Computed values

| crystal | case | functional | remark | O 1s XPS binding energy shift (initial-state approximation) referenced to the mean of all O sites in the defect-free film [eV] | initial-state chemical shift of the O 1s XPS binding energy from the same atom's defect-free value [eV] |
|---|---|---|---|---|---|
| am-InGaZnO4 | O atom (bonded to 1 In, 1 Ga and 1 Zn; 3.06 Å from the defect) at an O vacancy holding two H (charge 0; as two H on metals; the missing O was bonded to 3 In and 1 Zn; nearest metals In at 2.1 Å, In at 2.3 Å, Zn at 2.3 Å, In at 2.4 Å and Zn at 2.9 Å) | DFT-r2SCAN | not checked against measurements; a learned potential made the glass; includes a lasting rearrangement of the glass; with the core hole its sign may differ | -0.41 | -0.02 |